Calculated properties

## Bi2Sb2SeSTe4, sheet
DFT (PBEsol) results
remark: doubtful
electron affinity: 5.03 eV

## ordered Hf0.5Zr0.5O2(010) surface (space group P2_1/m), slab thickness = 5.4 Å
DFT (PBE) results
electron affinity: 2.47 eV

## AlN (space group F-43m), (110) surface, 15.5 Å film
DFT (PBEsol) results
electron affinity: 2.99 eV
experiment: AlN (wurtzite, P63mc): electron affinity = 1.9 eV (298 K)

## GaAlS3(100) surface (space group C2/m), slab thickness = 7.6 Å
DFT (r2SCAN) results
electron affinity: 5.36 eV

## InAl3AsBi3(010) surface (space group Cm), slab thickness = 11.1 Å
DFT (PBEsol) results
electron affinity: 4.15 eV

## 3R-WS2 (space group R3m), 2D slab, 4 monolayers
PBE+D3(BJ) results
remark: doubtful
electron affinity: 3.86 eV

## monoclinic ZrO2 (space group P21/c), (010) surface, 10.4 Å film
DFT (PBE) results
electron affinity: 1.46 eV
experiment: ZrO2 (phase not stated): electron affinity = 2.4 eV

## ZrSiC2 (space group R3m), (11-20) surface, 8.2 Å film
DFT (r2SCAN) results
electron affinity: 2.78 eV

## InAl2P2As(100) surface (space group Imm2), slab thickness = 8.0 Å
DFT (PBEsol) results
electron affinity: 4.21 eV

## Ba2OS(11-20) surface (space group P3m1), slab thickness = 6.9 Å
HSE06@PBE results
electron affinity: 1.56 eV

## WSSe (space group Pm), 2D slab, 1L nanosheet
PBE+D3(BJ) results
remark: doubtful
electron affinity: 3.24 eV

## ZnSiN2(11-20) surface (space group P3m1), slab thickness = 7.6 Å
DFT (r2SCAN) results
electron affinity: 3.87 eV

## GeHfO4 (space group P21/m), (010) surface, 3.9 Å film
DFT (PBEsol) results
electron affinity: 3.18 eV

## GeBi2Te4, 2D slab
DFT (PBE) results
remark: doubtful
electron affinity: 3.98 eV

## BNbO4 (space group I41/amd), (110) surface, 8.9 Å film
DFT (PBE) results
electron affinity: 5.21 eV

## Pb3Se2Te (space group P21/m), (010) surface, 8.8 Å film
DFT (PBE) results
electron affinity: 3.60 eV